Simulation summary

compound; space group; case; functional; formation energy E_f [eV]
orthorhombic SrPbTi₂O₆; Amm2; neutral V_{O} center, under oxygen-rich conditions; r²SCAN; 5.2
orthorhombic Ta₂NbC₃; Immm; neutral V_{C} center, under carbon-rich conditions; r²SCAN; 0.5
tetragonal Fe₂Ni₃; I4/mmm; neutral V_{Fe} center, under iron-rich conditions; r²SCAN; 2.0
Mg2InN; P63/mmc; neutral N vacancy, N-rich; r²SCAN; 2.3
Nb4O5; P42/nmc; neutral O vacancy, O-rich; r²SCAN; 4.5
β-LiGaO₂; -; neutral V_{O} center, under oxygen-rich conditions; HSE; 4.5
rhombohedral ScTaC₂; R3̄m; neutral V_{C} center, under carbon-rich conditions; r²SCAN; 0.6
Ag4Sn3Se8; R-3m; neutral Ag vacancy, Ag-rich; r2SCAN+rVV10; -0.2
monoclinic ZnNiAs₂O₇; P2₁/c; neutral V_{O} center, under oxygen-rich conditions; r2SCAN+U; 2.3
orthorhombic Gd₃Si₂O₈Br; Ima2; neutral V_{Si} center, under silicon-rich conditions; r²SCAN; 12.5
tetragonal Ti₈CO₄; P4̄m2; neutral V_{O} center, under oxygen-rich conditions; r²SCAN; 5.1
Ti2VO4; P4322; neutral Ti vacancy, Ti-rich; r2SCAN+U; 1.9